Computed values

| Compound | Case | Functional | Remark | Transition-state N–H bond length for the bond being broken [Å] | Imaginary frequency of the transition state (magnitude, rigid slab) [1/cm] | q_ads(TS), net Bader charge [e] | E_ZPE(TS) − E_ZPE(IS) [eV] |
|---|---|---|---|---|---|---|---|
| the reaction NH2* → NH* + H* on Si-terminated tetragonal WSi2(112) precovered with 14.5 Si per nm² | 1.24 nm² cell | rev-vdW-DF2 | the surface itself rearranges; the layer rearranges into a lower form than its reference; the search may have missed a lower arrangement of the layer | 1.52 | 1185 | -1.34 | -0.14 |
| Hf(NH3)I3* → Hf(NH2)I3* + H* on Hf/N-terminated HfN(100) | - | rev-vdW-DF2 | the barrier may be too low, as DFT didn't follow the whole path | 1.30 | 1209 | -0.72 | -0.18 |